{"compound": "Zr2VC2N", "space_group": "I4/mmm, No. 139", "system": "at the lattice parameters of Zr2TaC2N", "method": "BEEF-vdW", "magnetic moment [Bohr magnetons per atom]": 0.21}
{"compound": "Ag2RhCu", "space_group": "P4mm", "method": "WC", "magnetic moment [Bohr magnetons per atom]": 0.06}
{"compound": "CaNi4O8", "space_group": "R-3m, No. 166", "method": "HSE06", "magnetic moment [Bohr magnetons per atom]": 0.15}
{"compound": "Cs4IrO4", "space_group": "C2/m, No. 12", "method": "optB86b-vdW", "magnetic moment [Bohr magnetons per atom]": 0.34}
{"compound": "AlNiPt2", "space_group": "P4/mmm, No. 123", "method": "GGA-PBEsol", "magnetic moment [Bohr magnetons per atom]": 0.11}
{"compound": "Hf2Co4AgAu", "space_group": "I4/mmm, No. 139", "method": "rSCAN", "magnetic moment [Bohr magnetons per atom]": 0.23}
{"compound": "Gd3ScO", "space_group": "Pm-3m", "system": "+2.4% biaxial strain in the (001) plane, other dimensions held", "method": "GGA-PBEsol", "remark": "not the ground state", "magnetic moment [Bohr magnetons per atom]": 4.35}
{"compound": "Ni3Zn", "space_group": "Pm-3m, No. 221", "method": "r²SCAN", "magnetic moment [Bohr magnetons per atom]": 0.36}